Relaxed structures from a DFT study of anatase TiO2 with 1 La for Ti and 1 P for Ti in 16 formula units; lowest arrangement found, stress-free

They can include metastable forms, forms that only their symmetry keeps from distorting, and reference structures, such as a clean host or a free molecule. Many lattices were held, and may come from another functional. Learned potentials proposed many of the starting structures, and made any amorphous part.

A crystal, started in the anatase structure (1 La, 32 O, 1 P and 14 Ti atoms), loosely relaxed in PBEsol with the lattice free:
48
Lattice="7.4433 -0.0003 -0.0066 -0.0004 7.6236 0.1108 -0.0083 0.1316 10.1735" pbc="T T T"
Ti 0.05 0.166 0.165
Ti 3.74 0.162 0.159
Ti 3.749 3.96 0.323
O 5.597 4 0.255
Ti 7.365 3.964 0.294
O 0.075 2.039 0.556
O 3.719 2.033 0.566
O 0.062 5.882 0.639
O 3.732 5.889 0.648
O 3.791 0.129 2.124
O 7.436 0.128 2.11
O 0.101 3.928 2.187
O 3.654 3.929 2.19
Ti 0.026 2.038 2.577
Ti 3.776 2.028 2.583
Ti 0.058 5.848 2.587
Ti 3.735 5.862 2.594
O 1.892 1.986 2.947
O 5.616 2.082 2.966
O 1.893 5.834 2.988
O 5.615 5.763 2.989
O 3.797 2.061 4.577
O 7.437 2.064 4.57
O 0.01 5.65 4.58
O 3.781 5.654 4.58
Ti 1.894 1.738 4.913
Ti 5.62 5.858 4.933
Ti 1.895 5.674 5.015
O 1.898 7.642 4.958
Ti 5.619 1.819 5.083
O 5.622 7.64 5.094
O 1.899 3.879 5.37
O 5.622 3.934 5.938
O 1.884 1.542 6.93
O 5.612 1.584 6.981
O 1.885 6.033 6.962
O 5.605 5.969 7.117
P 5.602 4.407 7.434
La 1.877 3.767 7.649
Ti 5.609 0.106 7.929
Ti 1.885 7.604 7.945
O 4.297 4.054 8.175
O 6.904 4.063 8.196
O 0.025 7.56 8.436
O 3.746 7.563 8.435
O 1.888 0.337 9.804
O 5.608 0.394 9.832
O 1.904 4.13 9.903

A crystal, started in the anatase structure (LaTi14PO32), loosely relaxed in PBEsol with the lattice free:
{"group": "Pm", "cell": {"a": 7.672, "b": 7.486, "c": 10.186, "beta": 90.39}, "sites": [["La", "1b", 0.2466, 0.5, 0.759], ["O", "1a", 0.002, 0, 0.2145], ["O", "1a", 0.2567, 0, 0.9717], ["O", "1a", 0.2926, 0, 0.4978], ["O", "1a", 0.486, 0, 0.713], ["O", "1a", 0.5041, 0, 0.2251], ["O", "1a", 0.6628, 0, 0.9259], ["O", "1a", 0.7565, 0, 0.5359], ["O", "1a", 0.9598, 0, 0.8303], ["O", "1b", 0.0046, 0.5, 0.215], ["O", "1b", 0.2394, 0.5, 0.9829], ["O", "1b", 0.246, 0.5, 0.525], ["O", "1b", 0.5007, 0.5, 0.2264], ["O", "1b", 0.5358, 0.5, 0.8262], ["O", "1b", 0.7479, 0.5, 0.0242], ["O", "1b", 0.7632, 0.5, 0.5493], ["O", "1b", 0.9591, 0.5, 0.8287], ["O", "2c", 0.2203, 0.1856, 0.6772], ["O", "2c", 0.2476, 0.2517, 0.2906], ["O", "2c", 0.4912, 0.2514, 0.0697], ["O", "2c", 0.5052, 0.2647, 0.4548], ["O", "2c", 0.7498, 0.2481, 0.6958], ["O", "2c", 0.7514, 0.2503, 0.2992], ["O", "2c", 0.9899, 0.2432, 0.0564], ["O", "2c", 0.9987, 0.247, 0.4495], ["P", "1a", 0.3068, 0, 0.6542], ["Ti", "1a", 0.0288, 0, 0.0007], ["Ti", "1a", 0.4805, 0, 0.0346], ["Ti", "1a", 0.7435, 0, 0.754], ["Ti", "1b", 0.006, 0.5, 0.0207], ["Ti", "1b", 0.5241, 0.5, 0.0243], ["Ti", "1b", 0.7491, 0.5, 0.741], ["Ti", "2c", 0.2373, 0.2623, 0.4684], ["Ti", "2c", 0.5086, 0.2543, 0.261], ["Ti", "2c", 0.7456, 0.2463, 0.4998], ["Ti", "2c", 0.9891, 0.2461, 0.2487]]}

A crystal, started in the anatase structure (1 La, 32 O, 1 P and 14 Ti atoms), relaxed in PBEsol with the lattice free:
48
Lattice="7.4565 0.0084 -0.0037 0.0075 7.7399 -0.0069 -0.0023 -0.0077 9.8427" pbc="T T T"
Ti 3.723 7.713 0.033
Ti 0.035 7.705 0.056
O 5.563 3.845 0.322
Ti 3.702 3.868 0.286
Ti 7.305 3.862 0.293
O 0.017 1.888 0.495
O 3.723 1.885 0.49
O 0.026 5.804 0.49
O 3.721 5.819 0.487
O 3.805 7.718 2.034
O 7.424 7.722 2.028
O 3.62 3.87 2.145
O 0.092 3.861 2.158
Ti 0.034 1.842 2.417
Ti 3.735 1.831 2.407
Ti 0.012 5.784 2.466
Ti 3.772 5.801 2.461
O 1.878 1.813 2.821
O 5.608 1.917 2.857
O 5.612 5.777 2.885
O 1.881 5.933 2.856
O 3.774 1.994 4.415
O 7.438 2.043 4.43
O 7.435 5.804 4.484
O 3.787 5.852 4.467
Ti 5.612 1.883 4.81
Ti 1.894 2.125 4.802
Ti 1.887 6.045 4.82
Ti 5.613 5.956 4.995
O 1.803 0.07 5.146
O 1.88 3.908 5.056
O 5.626 0.086 5.284
O 5.563 3.862 5.66
O 1.961 1.847 6.709
O 1.987 6.053 6.753
O 5.557 1.909 6.911
O 5.608 6 6.871
P 5.531 3.456 7.194
Ti 1.881 0.08 7.295
La 1.756 3.955 7.425
Ti 5.615 7.689 7.44
O 0.032 0.084 7.845
O 3.733 0.083 7.875
O 4.227 3.806 7.931
O 6.839 3.8 7.944
O 1.877 7.705 9.393
O 5.62 7.68 9.402
O 1.868 3.836 9.669

A crystal, started in the anatase structure (1 La, 32 O, 1 P and 14 Ti atoms), relaxed in r2SCAN+rVV10 with the lattice free:
48
Lattice="7.4768 0.0178 -0.021 0.0173 7.7366 -0.0138 -0.0251 -0.0165 9.8" pbc="T T T"
Ti 3.744 7.706 0.006
Ti 0.05 7.694 0.053
Ti 3.673 3.859 0.241
O 5.555 3.839 0.34
Ti 7.277 3.856 0.27
O 0.012 1.881 0.492
O 3.73 1.882 0.463
O 0.028 5.789 0.475
O 3.731 5.811 0.456
O 3.849 7.713 2.008
O 7.449 7.722 2.005
O 3.608 3.865 2.116
O 0.108 3.851 2.152
Ti 0.046 1.843 2.416
Ti 3.753 1.833 2.382
Ti 3.8 5.792 2.427
Ti 0.028 5.77 2.455
O 1.89 1.799 2.801
O 5.631 1.935 2.828
O 1.9 5.943 2.826
O 5.642 5.75 2.852
O 3.793 1.967 4.388
O 7.468 2.074 4.415
O 3.814 5.881 4.431
O 7.476 5.787 4.461
Ti 5.642 1.882 4.77
Ti 1.927 2.126 4.778
Ti 1.923 6.048 4.782
O 1.925 3.916 5.004
Ti 5.648 5.948 4.955
O 1.784 0.08 5.127
O 5.673 0.086 5.234
O 5.544 3.865 5.63
O 1.991 1.868 6.69
O 2.043 6.061 6.717
O 5.629 6.006 6.831
O 5.51 1.914 6.874
P 5.47 3.448 7.151
Ti 1.875 0.096 7.254
La 1.626 3.983 7.366
Ti 5.627 7.693 7.394
O 0.02 0.1 7.796
O 3.731 0.089 7.832
O 4.176 3.811 7.876
O 6.763 3.788 7.913
O 5.634 7.666 9.347
O 1.871 7.685 9.351
O 1.836 3.812 9.608

A crystal, started in the anatase structure (1 La, 32 O, 1 P and 14 Ti atoms), relaxed in LDA with the lattice free:
48
Lattice="7.4136 0.0146 -0.0094 0.014 7.6408 -0.0119 -0.0099 -0.0141 9.7367" pbc="T T T"
Ti 0.05 7.607 0.041
Ti 3.717 7.619 0.009
Ti 3.662 3.816 0.242
O 5.516 3.784 0.326
Ti 7.246 3.812 0.277
O 0.024 1.86 0.484
O 3.693 1.863 0.463
O 0.029 5.723 0.475
O 3.702 5.741 0.458
O 3.812 7.621 1.999
O 7.379 7.626 2.002
O 0.101 3.802 2.141
O 3.589 3.814 2.114
Ti 0.039 1.834 2.404
Ti 3.718 1.832 2.377
Ti 0.019 5.718 2.438
Ti 3.758 5.734 2.416
O 1.872 1.765 2.796
O 5.58 1.903 2.824
O 1.88 5.869 2.812
O 5.589 5.682 2.852
O 3.755 1.953 4.368
O 7.4 2.045 4.393
O 7.405 5.713 4.436
O 3.772 5.801 4.403
Ti 5.587 1.862 4.759
Ti 1.898 2.074 4.755
Ti 1.894 5.939 4.756
Ti 5.59 5.858 4.924
O 1.875 3.874 4.988
O 1.73 0.075 5.117
O 5.615 0.078 5.238
O 5.502 3.819 5.584
O 2.025 1.843 6.649
O 2.086 5.971 6.669
O 5.497 1.895 6.84
O 5.569 5.895 6.799
P 5.452 3.434 7.119
Ti 1.874 0.082 7.205
La 1.664 3.922 7.335
Ti 5.585 7.585 7.344
O 0.035 0.078 7.742
O 3.72 0.091 7.785
O 4.152 3.772 7.855
O 6.754 3.767 7.875
O 1.87 7.589 9.277
O 5.599 7.577 9.29
O 1.831 3.775 9.559
